First-principles data

With LDA (VWN), we obtain for α-PbSnF4 [P4/nmm] (remark: doubtful: it includes the strain energy of another functional's geometry) a ΔE relative to the C2221 (form 1) polymorph of -34.55 meV atom⁻¹.